the Ti4WGe3 (301) surface (No. 140) was studied in r²SCAN, where its surface energy equals 2.14 J m-2.

The (1-11) surface of In19AlSb4As16 (P1) was studied in r²SCAN, where its surface energy equals 0.48 J m-2.

Within r²SCAN+rVV10, the Tl4Au3Te4 (100) surface (No. 12) is found to have a surface energy of 0.24 J m-2.

the half-Heusler ZrPtPb (100) surface was studied in r²SCAN+rVV10 (remark: may be polar), where its surface energy equals 2.07 J m-2.

the CoAl3O6 (100) surface (No. 3) (nonmagnetic calculation) was studied in r²SCAN, where its surface energy equals 2.57 J m-2.

Within r²SCAN, the Na3LiMo6Se8 (001) surface (No. 2) (remark: may be polar) is found to have a surface energy of 0.50 J m-2.

Within r²SCAN, the TmV17B36 (0001) surface (No. 191) is found to have a surface energy of 2.64 J m-2.

Within r²SCAN+rVV10, the (0001) surface of Zr2CCl (R-3m) is found to have a surface energy of 0.47 J m-2.

the CeHf3O8 (-112) surface (No. 2) was studied in r²SCAN, where its surface energy equals 1.19 J m-2.

The (100) surface of SrLa3Al4O12 (Im-3m) was studied in r²SCAN, where its surface energy equals 1.50 J m-2.

Within r²SCAN, the Mg7VO8 (110) surface (No. 225) (remark: may be polar) is found to have a surface energy of 2.45 J m-2.

The (011) surface of Sr2CaMoO6 (P21/c) was studied in r²SCAN+rVV10, where its surface energy equals 1.29 J m-2.